{"formula": "bare Ru(0001)", "case": "bis(ethylcyclopentadienyl)ruthenium adsorbed on a full inhibitor layer of 1-hexyne (bound by BuCCH → C6H9* + ½ H2; 6.3 per nm²), less one molecule per cell,, 1.57 nm² cell, gas at 10 Pa", "xc": "transition-state theory on optB88-vdW//r2SCAN+rVV10", "remark": "not checked against measurements; with estimated vibrations", "log10 of the equilibrium site occupancy (fraction of sites) by the intact molecule at 250 °C, neglecting reactions": -7.3}
{"formula": "a-HfO2 surface covered with fluorine at 6.7 atoms/nm²", "case": "butanethiol adsorbed, in-plane cell area 1.19 nm², pressure of the gas 10 Pa", "xc": "transition-state theory on ωB97M-V//r2SCAN+rVV10", "remark": "not checked against measurements; includes a rearrangement of the surface; one patch of a glass that a learned potential made; the slab has a lower form", "log10 of the equilibrium site occupancy (fraction of sites) by the intact molecule at 250 °C, neglecting reactions": -1.5}